DFT results

Formula  Symmetry  Functional  Volume [Å³ per atom]
monoclinic LaPS$_{4}$  P2$_{1}$/c  r²SCAN+rVV10  25.8
triclinic Mn$_{6}$O$_{5}$F$_{7}$  P1  r²SCAN+U  11.2